{"compound": "LiRaSb", "space_group": "P63/mmc", "method": "r²SCAN+rVV10", "ΔHf [eV per atom]": -1.05}
{"compound": "Mn2 O8 Pb1 Sn1", "space_group": "Cmmm", "method": "r²SCAN+U", "ΔHf [eV per atom]": -1.60}
{"compound": "Ni3 Rh3 Ti2", "space_group": "Pmmm", "method": "r2SCAN meta-GGA", "ΔHf [eV per atom]": -0.58}
{"compound": "Ca2 Rh4 Sb3 Zn1", "space_group": "P-4m2", "method": "r2SCAN meta-GGA", "ΔHf [eV per atom]": -0.74}
{"compound": "Ir7 Sc4 Sn6", "space_group": "Im-3m", "method": "r2SCAN meta-GGA", "ΔHf [eV per atom]": -0.69}
{"compound": "C28H28N4O2S2", "space_group": "P-1", "method": "r²SCAN+rVV10", "ΔHf [eV per atom]": -0.07}
{"compound": "Mg2 Sc3", "space_group": "P4/mmm", "method": "r2SCAN meta-GGA", "ΔHf [eV per atom]": -0.02}
{"compound": "Au1 Pt2 Zn2", "space_group": "P4/mbm", "method": "r2SCAN meta-GGA", "ΔHf [eV per atom]": -0.41}
{"compound": "Ga3 Sn5", "space_group": "P4/mmm", "method": "r2SCAN meta-GGA", "ΔHf [eV per atom]": 0.23}
{"compound": "RbLiBi2Mo4O16", "space_group": "C2/c", "method": "r2SCAN meta-GGA", "ΔHf [eV per atom]": -2.05}
{"compound": "Er1 O2 Sc1 Te1", "space_group": "P21/m", "method": "r2SCAN meta-GGA", "ΔHf [eV per atom]": -3.19}
{"compound": "Cu1 Pd1 S6", "space_group": "P-1", "method": "r²SCAN+rVV10", "ΔHf [eV per atom]": -0.13}